Computed values

Compound; Space group; Functional; Result
Ac₃As₂Se; Immm, #71; r2SCAN+rVV10; "zz component of the As electric-field-gradient tensor in its principal axis system -0.71 ×10²¹ V/m²; EFG asymmetry parameter η at the As site 0.94; As quadrupolar coupling magnitude 5.33 MHz; maximum arsenic nuclear quadrupole resonance (NQR) frequency 3.04 MHz; zz component of the Se electric-field-gradient tensor in its principal axis system 1.17 ×10²¹ V/m²; EFG asymmetry parameter η at the Se site 0.94"
NaCa₂InCl₈; P2/m, #10; r2SCAN+rVV10; "zz component of the Na electric-field-gradient tensor in its principal axis system -0.65 ×10²¹ V/m²; EFG asymmetry parameter η at the Na site 0.98; Na quadrupolar coupling magnitude 1.64 MHz; maximum sodium nuclear quadrupole resonance (NQR) frequency 0.944 MHz; zz component of the Ca electric-field-gradient tensor in its principal axis system -0.97 ×10²¹ V/m²; EFG asymmetry parameter η at the Ca site 0.99"
CoAl₂S₄; Fd3̄m, #227; r²SCAN; "zz component of the Co electric-field-gradient tensor in its principal axis system 0.128 ×10²¹ V/m²; EFG asymmetry parameter η at the Co site 0.13; Co quadrupolar coupling magnitude 1.30 MHz; maximum cobalt nuclear quadrupole resonance (NQR) frequency 0.279 MHz; zz component of the Al electric-field-gradient tensor in its principal axis system -0.152 ×10²¹ V/m²; EFG asymmetry parameter η at the Al site 0.15"
Ni₅ZrO₄(BO₃)₂; Pmc2₁, #26; r2SCAN+U; "zz component of the Zr electric-field-gradient tensor in its principal axis system 9.07 ×10²¹ V/m²; EFG asymmetry parameter η at the Zr site 0.75; Zr quadrupolar coupling magnitude 38.6 MHz; maximum zirconium nuclear quadrupole resonance (NQR) frequency 10.6 MHz"
Sr3CuAg3; C2/m; r²SCAN; "zz component of the Cu electric-field-gradient tensor in its principal axis system 3.83 ×10²¹ V/m²; EFG asymmetry parameter η at the Cu site 0.07; Cu quadrupolar coupling magnitude 20.4 MHz; maximum copper nuclear quadrupole resonance (NQR) frequency 10.2 MHz"
Sr₃HfGe₂O₉; P3̄m1, #164; r²SCAN; "zz component of the Hf electric-field-gradient tensor in its principal axis system -3.73 ×10²¹ V/m²; EFG asymmetry parameter η at the Hf site 0.00; Hf quadrupolar coupling magnitude 304 MHz; maximum hafnium nuclear quadrupole resonance (NQR) frequency 65.1 MHz; zz component of the Ge electric-field-gradient tensor in its principal axis system 0.51 ×10²¹ V/m²; EFG asymmetry parameter η at the Ge site 0.00"
Cu₃OF₅; P1̄, #2; r²SCAN; "zz component of the O electric-field-gradient tensor in its principal axis system -13.3 ×10²¹ V/m²; EFG asymmetry parameter η at the O site 0.42; O quadrupolar coupling magnitude 8.26 MHz; maximum oxygen nuclear quadrupole resonance (NQR) frequency 2.40 MHz"
Ca5Ni2As; I4/mcm; r²SCAN; "zz component of the Ni electric-field-gradient tensor in its principal axis system 2.21 ×10²¹ V/m²; EFG asymmetry parameter η at the Ni site 0.71; Ni quadrupolar coupling magnitude 8.67 MHz; maximum nickel nuclear quadrupole resonance (NQR) frequency 4.69 MHz; zz component of the As electric-field-gradient tensor in its principal axis system 3.21 ×10²¹ V/m²; EFG asymmetry parameter η at the As site 0.00"
Ba₈Rh₂Pt; C2/m, #12; r2SCAN+rVV10; "zz component of the Rh electric-field-gradient tensor in its principal axis system 5.05 ×10²¹ V/m²; EFG asymmetry parameter η at the Rh site 0.42"
PbCrO4; Pnma; r²SCAN; "zz component of the Pb electric-field-gradient tensor in its principal axis system 17.8 ×10²¹ V/m²; EFG asymmetry parameter η at the Pb site 0.50; zz component of the Cr electric-field-gradient tensor in its principal axis system -1.38 ×10²¹ V/m²; EFG asymmetry parameter η at the Cr site 0.60; Cr quadrupolar coupling magnitude 5.00 MHz; maximum chromium nuclear quadrupole resonance (NQR) frequency 2.64 MHz"
MgAu₄; I4/m, #87; r²SCAN; "zz component of the Mg electric-field-gradient tensor in its principal axis system -0.10 ×10²¹ V/m²; EFG asymmetry parameter η at the Mg site 0.00; Mg quadrupolar coupling magnitude 0.467 MHz; maximum magnesium nuclear quadrupole resonance (NQR) frequency 0.140 MHz"
BaSr₂AsN; P4/mmm, #123; r2SCAN+rVV10; "zz component of the N electric-field-gradient tensor in its principal axis system -1.59 ×10²¹ V/m²; EFG asymmetry parameter η at the N site 0.00; N quadrupolar coupling magnitude 0.786 MHz; maximum nitrogen nuclear quadrupole resonance (NQR) frequency 0.589 MHz"
In(SeO₃)Cl; Pbca, #61; r2SCAN+rVV10; "zz component of the Cl electric-field-gradient tensor in its principal axis system -11.6 ×10²¹ V/m²; EFG asymmetry parameter η at the Cl site 0.10; Cl quadrupolar coupling magnitude 22.8 MHz; maximum chlorine nuclear quadrupole resonance (NQR) frequency 11.4 MHz"
MnH₁₀C₈O₁₂; P1̄, #2; r2SCAN+U+rVV10; "zz component of the Mn electric-field-gradient tensor in its principal axis system -3.11 ×10²¹ V/m²; EFG asymmetry parameter η at the Mn site 0.78; Mn quadrupolar coupling magnitude 24.8 MHz; maximum manganese nuclear quadrupole resonance (NQR) frequency 6.81 MHz"
C₆H₁₂CaO₁₂S₂; P1̄, #2; r2SCAN+rVV10; "zz component of the Ca electric-field-gradient tensor in its principal axis system -1.84 ×10²¹ V/m²; EFG asymmetry parameter η at the Ca site 0.61; Ca quadrupolar coupling magnitude 1.82 MHz; maximum calcium nuclear quadrupole resonance (NQR) frequency 0.375 MHz"
La₄RuPd; C2/c, #15; r²SCAN; "zz component of the Ru electric-field-gradient tensor in its principal axis system 11.2 ×10²¹ V/m²; EFG asymmetry parameter η at the Ru site 0.35; Ru quadrupolar coupling magnitude 124 MHz; maximum ruthenium nuclear quadrupole resonance (NQR) frequency 36.4 MHz; zz component of the Pd electric-field-gradient tensor in its principal axis system 12.3 ×10²¹ V/m²; EFG asymmetry parameter η at the Pd site 0.42"
CsCaBiCl6; P312; r2SCAN+rVV10; "zz component of the Cs electric-field-gradient tensor in its principal axis system -2.24 ×10²¹ V/m²; EFG asymmetry parameter η at the Cs site 0.00; Cs quadrupolar coupling magnitude 0.185 MHz; maximum cesium nuclear quadrupole resonance (NQR) frequency 0.040 MHz; zz component of the Ca electric-field-gradient tensor in its principal axis system 0.132 ×10²¹ V/m²; EFG asymmetry parameter η at the Ca site 0.00"
LiGaThCl₆; P3̄1c, #163; r2SCAN+rVV10; "zz component of the Li electric-field-gradient tensor in its principal axis system -0.016 ×10²¹ V/m²; EFG asymmetry parameter η at the Li site 0.00; Li quadrupolar coupling magnitude 0.016 MHz; maximum lithium nuclear quadrupole resonance (NQR) frequency 0.008 MHz; zz component of the Ga electric-field-gradient tensor in its principal axis system -0.022 ×10²¹ V/m²; EFG asymmetry parameter η at the Ga site 0.00"
LaPt₄Ga; Cmmm, #65; r²SCAN; "zz component of the La electric-field-gradient tensor in its principal axis system 15.5 ×10²¹ V/m²; EFG asymmetry parameter η at the La site 0.29; La quadrupolar coupling magnitude 77.3 MHz; maximum lanthanum nuclear quadrupole resonance (NQR) frequency 16.4 MHz; zz component of the Ga electric-field-gradient tensor in its principal axis system 6.74 ×10²¹ V/m²; EFG asymmetry parameter η at the Ga site 0.76"
HfTiNi4Al2; P4/mmm; r²SCAN; "zz component of the Hf electric-field-gradient tensor in its principal axis system -2.36 ×10²¹ V/m²; EFG asymmetry parameter η at the Hf site 0.00; Hf quadrupolar coupling magnitude 192 MHz; maximum hafnium nuclear quadrupole resonance (NQR) frequency 41.2 MHz; zz component of the Ti electric-field-gradient tensor in its principal axis system 0.86 ×10²¹ V/m²; EFG asymmetry parameter η at the Ti site 0.00"
Ca₂Ru₂BP₂; C2/m, #12; r²SCAN; "zz component of the Ca electric-field-gradient tensor in its principal axis system 1.52 ×10²¹ V/m²; EFG asymmetry parameter η at the Ca site 0.25; Ca quadrupolar coupling magnitude 1.50 MHz; maximum calcium nuclear quadrupole resonance (NQR) frequency 0.320 MHz; zz component of the Ru electric-field-gradient tensor in its principal axis system 4.66 ×10²¹ V/m²; EFG asymmetry parameter η at the Ru site 0.09"
Sc₄BS₃; Cmmm, #65; r²SCAN; "zz component of the B electric-field-gradient tensor in its principal axis system -0.08 ×10²¹ V/m²; EFG asymmetry parameter η at the B site 0.88; B quadrupolar coupling magnitude 0.081 MHz; maximum boron nuclear quadrupole resonance (NQR) frequency 0.046 MHz"
FeIr₃; C2/m, #12; r²SCAN; "zz component of the Fe electric-field-gradient tensor in its principal axis system -1.26 ×10²¹ V/m²; EFG asymmetry parameter η at the Fe site 0.45"
Ca₂NpO₅; C2/c, #15; r2SCAN+U; "zz component of the Ca electric-field-gradient tensor in its principal axis system 2.08 ×10²¹ V/m²; EFG asymmetry parameter η at the Ca site 0.34; Ca quadrupolar coupling magnitude 2.05 MHz; maximum calcium nuclear quadrupole resonance (NQR) frequency 0.434 MHz"